Calculated properties

| compound | space group | functional | remark | result |
|---|---|---|---|---|
| FeF4 (iron tetrafluoride) | #65 | r2SCAN+rVV10 | not the ground state | highest zone-centre vibration of the computed cell 794.5 cm⁻¹ |
| Cu2ScAlSe4 | #121 | BLYP | - | volume 24.8 Å³/atom |